r2SCAN gives Y<sub>2</sub>IrGe<sub>6</sub> (yttrium iridium germanide) (#38) a net magnetic moment μ of 0.0 μB per atom.
r2SCAN+rVV10 gives Cs<sub>3</sub>CdI<sub>5</sub> (cesium cadmium iodide) (#140) a net magnetic moment μ of 0.0 μB per atom.
r2SCAN+D4 predicts that Lu(OH)3 (P63/m) has a net magnetic moment μ of 0.0 μB per atom.
r2SCAN+rVV10 gives NaLiS (P4/nmm) a net magnetic moment μ of 0.0 μB per atom.
r2SCAN predicts that Pr2Si (R-3m) (remark: 4f moments left out) has a net magnetic moment μ of 0.5 μB per atom.
r2SCAN predicts that Li<sub>2</sub>FeO<sub>2</sub> (lithium iron oxide) (#71) has a net magnetic moment μ of 0.0 μB per atom.
r2SCAN+U predicts that NiPtGe<sub>2</sub>O<sub>6</sub> (#65) (remark: the magnetic order is undecided) has a net magnetic moment μ of 0.0 μB per atom.
r2SCAN predicts that intermetallic NaCaAl<sub>4</sub> (#186) has a net magnetic moment μ of 0.0 μB per atom.